DFT results

When I2O4Pb3S (Amm2, No. 38) is calculated with PBEsol, the hole mass (harmonic mean over directions) is 1.220 m_e.
When HgMgO2 (C2/c, No. 15) is calculated with HLE17, the hole mass (harmonic mean over directions) is 1.413 m_e.
When BaBiHgRb (F-43m, No. 216) is calculated with r2SCAN, the hole mass (harmonic mean over directions) is 0.406 m_e.
We ran optB88-vdW on InS2Sc (R-3m, No. 166) and found that its hole mass (harmonic mean over directions) is 0.296 m_e, its shear modulus (Hill average) is 29.54 GPa, its Young's modulus (Hill average) is 74.71 GPa, its elastic constant C11 is 99.02 GPa and its elastic constant C12 is 26.54 GPa.